Calculated properties

At the OFR2 level, a sheet of orthorhombic MoSeTe (Pnnm) (2 layers) shows a theoretical min. direct gap of 1.223 eV.
At the SCAN+rVV10 level, trigonal Au$_3$Sb$_2$ (P$\bar{3}$m1) (remark: doubtful: it includes the strain energy of another functional's geometry) shows a formation enthalpy of -0.05 eV per atom.
According to rev-vdW-DF2, the hexagonal SrHgPb(11$\bar{2}$0) surface (P6$_3$mc) (5.0 Å film) has an electron affinity of 3.30 eV.
At the r²SCAN level, the D019 WIr$_3$(0001) surface (4.4 Å film) shows a density of states within about 0.2 eV of the Fermi energy of 1.129 states/eV per atom.
At the PBEsol level, tetragonal NaLi$_5$Te$_2$F$_2$ (I4/mmm) shows a S-wave velocity of the polycrystalline material of 2.755 km/s and a Debye temperature from elastic wave velocities of 363.2 K.
At the PBEsol level, the tetragonal HfCoSi(100) surface (I4/mmm) (3.7 Å film) shows a density of states within about 0.2 eV of the Fermi energy of 1.238 states/eV per atom.
At the r²SCAN level, cubic SrCaSn (F$\bar{4}$3m) (remark: doubtful) shows a directionally averaged hole effective mass (harmonic mean) of 0.579 m0.
According to SG4, the V$_{\mathrm{La}}$[0] defect in orthorhombic LaPtSi$_2$ (Cmcm) (32-atom cell, from the pure elements) (remark: doubtful: it includes the strain energy of another functional's geometry) has an E$_f$ of 5.40 eV.